Calculated properties

Hf2PtS2Te3Se (Cm) by r2SCAN+D3(BJ) -> atomic volume 26.8 Å^3/atom